{"compound": "KCaAs", "space_group": "P4/nmm", "method": "HSE", "length of lattice vector a [Å]": 5.118, "unit-cell edge length c [Å]": 7.702, "crystallographic density D_x [g/cm3]": 2.536, "mean nearest-neighbour distance [Å]": 3.077, "shortest interatomic distance [Å]": 2.957}
{"compound": "intermetallic WCo2Ni(100) surface", "space_group": "I-4m2", "system": "7.1 Å film", "method": "r²SCAN", "surface energy per unit area [J/m^2]": 3.01}
{"compound": "HfPtSe2Te2", "space_group": "P-3m1", "system": "substitutional Bi impurity at the Te site (Bi_Te), 1 in 8", "method": "r2SCAN+rVV10+SOC", "average DOS within approximately ±0.4 eV of the Fermi level [states/eV per atom]": 0.221}
{"compound": "TaVW4Mo2", "space_group": "P-4m2", "system": "neutral Ta-on-V antisite, 32-atom cell", "method": "GGA-PBEsol", "average DOS within approximately ±0.4 eV of the Fermi level [states/eV per atom]": 0.448}
{"compound": "perovskite LaZrNO2", "system": "substitutional S impurity at the N site (S_N), 1 in 8", "method": "PET-OMat-S (machine-learned potential)", "substitution energy E_sub [eV]": 0.24}
{"compound": "AlPS4", "space_group": "C2/m", "system": "two-dimensional crystal, 3 layers", "method": "rVV10", "energy of cleavage [J/m^2]": 0.36}
{"compound": "IrCo10Ni3", "space_group": "P3m1", "method": "r²SCAN", "average DOS within approximately ±0.4 eV of the Fermi level [states/eV per atom]": 0.817, "spin polarisation near the Fermi level [%]": -63.78, "maximum local spin moment [μB]": 2.071}
{"compound": "thallium zirconium telluride Tl4ZrTe4", "space_group": "C2/m", "method": "r²SCAN", "remark": "doubtful", "reciprocal of the direction-averaged inverse hole effective mass [m0]": 0.486}